Computed values

When Os on C's site in C (Fd-3m) (charge -1, spin 1/2, about C3v symmetry, nucleus: Os with 12 C at 1.82 to 2.59 Å, part of the defect and with the most spin) is calculated with HSE06, the atomic spin population (Voronoi partitioning) is 0.288 electrons, the s-orbital spin population in the atom's PAW sphere is 0.021 electrons, the PAW-sphere p spin population of the atom is 0.032 electrons, the d contribution to the site's PAW-sphere spin magnetisation is 0.197 electrons and the f-projected spin magnetization within the atom's PAW sphere is 0.001 electrons. We ran HSE06 ΔSCF on a Zn atom (bonded to 4 O at 1.89 to 1.98 Å; 3.9 Å from the defect's centre; 0.3 Å into the amorphous In3GaZn2O8 from the interface) at interstitial O (charge 0; 0.4 Å into the amorphous In3GaZn2O8 from the interface) in a stack of amorphous HfO2 on amorphous In3GaZn2O8 (remark: atoms' shifts narrowly missed their lab check; one small model of the interface) and found that its ΔE_B(Zn 2p) referenced to the average line position inside the a-In3GaZn2O8 layer without the defect is -0.08 eV. We ran r2SCAN+rVV10 on a bilayer of α-In2Se3-type Al2Se3 (fourfold side up) on α-In2Se3-type Al2Se3 (fourfold side down) in AbBcA CaBbC stacking (registry given bottom first, anions in caps) (remark: not checked against measurements) and found that its valence band edge relative to the vacuum level above the top surface (at 0.24 of the distance from Γ to M) is -4.882 eV, its VBM weight on layer 1 from the bottom is 50 %, its VBM weight on layer 2 from the bottom is 50 %, its CBM energy at the M point referenced to the top-surface vacuum level is -2.954 eV, its fraction of the CBM state localized on layer 1 from the bottom is 50 % and its fraction of the CBM state localized on layer 2 from the bottom is 50 %. We ran ωB97M-V/SMD//B3LYP-D4 on intermediate 3 for the HF2⁻-mediated scission of the Si–O bond in Si(OSiH3)F2–OSiH3 (model cluster for SiO2) in water (6 further explicit waters, etchant at 1 mol/L, associative path; at this point: adduct) and found that its Wiberg index of the scissile Si–O bond to the leaving group is 0.39, its IAO net charge q(Si) of the central atom is 1.96 e and its IAO charge on the leaving O is -0.84 e. We ran HSE06 on r2SCAN+rVV10 geometries on a vacuum-separated ZrO2 (101) slab containing 8 cation planes and constructed from the non-centrosymmetric orthorhombic structure (space group Pca2_1) (37 Å² surface cell with 1 O chemisorbed on each side in a peroxide configuration, polar along [001]) (remark: not checked against measurements) and found that its energy of the parent bulk crystal relative to the bulk monoclinic (P21/c) phase is 62.7 meV per cation. When a Zn atom (bonded to 4 O at 1.92 to 1.98 Å) in Ga-Zn-O in the amorphous phase (Ga:Zn at. ratio 1:5) (no defects, quench #4) is calculated with r2SCAN (remark: such values missed their lab check; a learned potential made the glass), the zinc-67 quadrupolar coupling C_Q is -8.5 MHz and the EFG asymmetry parameter η is 0.71. When an interstitial Au atom (Au_i) in orthorhombic PbZrO3 is calculated with HSE06 (remark: this charge state isn't settled), the Au–O nearest-neighbour bond length for charge +5 is 1.98 Å, the Au–O nearest-neighbour bond length for charge +3 is 2.00 Å, the Au–O nearest-neighbour bond length for charge +1 is 2.05 Å, the Au–O nearest-neighbour bond length for charge -1 is 2.59 Å, the Au–Pb nearest-neighbour bond length for charge -3 is 2.64 Å and the Au–Pb nearest-neighbour bond length for charge -5 is 2.63 Å. We ran r2SCAN on fluorine interstitial at the coincident-site interface joining IrAl(110) to the Ta-terminated WC-type TaN(0001) face (site of lowest segregation energy, one solute atom per 1.14 nm², near-coincidence match of 9:16 surface cells, in-plane rotation 5.9°, misfit accommodated by straining TaN -0.4% and -4.2%) (remark: an idealized interface, with no sites tried inside the TaN) and found that its nearest Al neighbour distance from the F solute is 1.76 Å, its nearest Ta neighbour distance from the F solute is 2.05 Å, its Bader partial charge of the F impurity atom is -0.91 e and its site volume of the F solute from Voronoi tessellation is 10.6 Å³. We ran r2SCAN on the 13 O atoms (those within 4 Å of the defect) at an O vacancy (charge +2; the missing O was bonded to 1 In and 2 Ga; nearest metals Ga at 1.9 Å, Ga at 2.1 Å, In at 2.1 Å, In at 3.3 Å and Ga at 3.5 Å) in amorphous mixed oxide of indium, gallium and zinc in the atomic proportions 3:2:1 (remark: not checked against measurements; a learned potential made the glass; includes a lasting rearrangement of the glass; without the cell's charged background, about 0.2 eV higher per unit of positive charge) and found that its average initial-state O 1s BE shift vs. the same atoms in the defect-free cell is 0.45 eV. We ran HSE06 on a C vacancy near the interface of SiO2 on 4H-SiC(11-20) (0.7 Å into the 4H-SiC from interface 1, at a site bonded to 4 Si) (remark: one site in one model) and found that its net spin moment of the cell at charge +2 is 0.00 μ_B and its shortest Si···Si separation across the vacancy, charge state +2 is 2.32 Å. We ran r2SCAN+rVV10 on a gain peak (mostly the C-C stretch of CH bonded to two C and Ru) in the infrared difference spectrum (after less before, reacting groups only, field normal to the surface, 20 cm-1 line width) of the step O-H* + Ru(EtCp)(dmpd) → O-Ru(EtCp)* + Hdmpd (dmpd = 2,4-dimethylpentadienyl) on hydroxylated monoclinic HfO2(-111) with terminal and bridging OH densities of 2.3 and 2.3 nm⁻² respectively (computational cell 1.3 nm² in area) (remark: not checked against measurements; the product may have lower forms) and found that its IR intensity gain per cell, expressed as a single line of equal peak height is 1.2 km/mol. When one P atom on free-standing monolayer h-BN with a four-atom hole (one N and its three neighbours) whose 6 rim atoms are replaced by O (at the top of the permeation barrier) is calculated with r2SCAN+rVV10, the highest harmonic wavenumber of the guest with the sheet frozen is 224 cm-1, the ω_harm of the guest (2nd highest mode, fixed sheet) is 206 cm-1 and the harmonic wavenumber of the guest with the sheet held still, 3rd highest mode, negative if imaginary is -110 cm-1.